DFT results

Within r2SCAN+U, NaVSi2O6 pyroxene (1 1 0) (O termination above VO) is found to have an outer atoms move out from slab middle (O) of 0.09 Å.
C28H26Mn2N4O10 (0 1 1) in No. 2 (H (out of CH) termination above 2 H (out of C3H3O), 2 H, half a plane of C, C3HO (out of C3H3O), H, C (out of CH) and CHNO) was studied in r2SCAN+rVV10, where its outer atoms move out from slab middle (H) equals 0.01 Å.
Within r2SCAN meta-GGA, the (100) surface of zinc-blende ZnSe in F-43m (ending in half a plane of Zn over Se) is found to have an outer atoms move out from slab middle (Zn) of -1.20 Å.
Within r2SCAN meta-GGA, the (001) surface of YIrGa in Pnma (ending in Y over Ir) is found to have an outer atoms move out from slab middle (Y) of -0.11 Å.
β-iron(III) molybdate (1 0 0) (O termination above O and MoO) was studied in r2SCAN+U, where its outer atoms move out from slab middle (O) equals -0.09 Å.
Within r2SCAN meta-GGA, the (101) surface of PuRuB2 in Pnma (ending in Ru over 2 Pu) is found to have an outer atoms move out from slab middle (Ru) of -0.26 Å.
C18H30CdN4O6S2 (0 0 1) in No. 2 (H termination above 2 H, OH, H and C2H2) was studied in r2SCAN+rVV10, where its outer atoms move out from slab middle (H) equals 0.01 Å.
La4GeSb2Se (1 0 0) in No. 10 (half a plane of SbSe termination above 2 La) was studied in r2SCAN+rVV10, where its outer atoms move out from slab middle (Sb) equals -0.14 Å and its outer atoms move out from slab middle (Se) equals -0.28 Å.
A (2 0 1) slab of Gd2Au2Sn intermetallic in No. 127 (Au termination above Gd) was studied in r2SCAN meta-GGA, where its outer atoms move out from slab middle (Au) equals -0.19 Å.
scandium thiophosphate (0 1 1) in No. 2 (S termination above S, P and Sc) was studied in r2SCAN+rVV10, where its outer atoms move out from slab middle (S) equals -0.42 Å.
The (101) surface of Sr2Bi2O5 in P21/m (ending in Bi over O (out of SrO), 2 O, Bi, Sr (out of SrO), Sr and 2 O) was studied in r2SCAN meta-GGA, where its outer atoms move out from slab middle (Bi) equals -0.16 Å.
A (1 0 0) slab of Ni8Ge (nickel germanide) in No. 139 (half a plane of Ni2Ge termination above 3 Ni) was studied in r2SCAN meta-GGA, where its outer atoms move out from slab middle (Ge) equals -0.09 Å and its outer atoms move out from slab middle (Ni) equals -0.14 Å.
Within r2SCAN meta-GGA, a (0 0 1) slab of Li8Bi2PdO10 (lithium bismuth palladium oxide) in No. 12 (Li termination above O) is found to have an outer atoms move out from slab middle (Li) of -0.12 Å.
The (112) surface of ZnSO4 in Cmcm (ending in O over O) was studied in r2SCAN meta-GGA, where its outer atoms move out from slab middle (O) equals 0.20 Å.
The (010) surface of ScWO4 in Cmmm (ending in O over ScWO2) was studied in r2SCAN+U, where its outer atoms move out from slab middle (O) equals 0.00 Å.
Within r2SCAN meta-GGA, Magnéli phase V6O11 (1 0 3) (2 O termination above 2 O and 2 O) is found to have an outer atoms move out from slab middle (O) of -0.02 Å.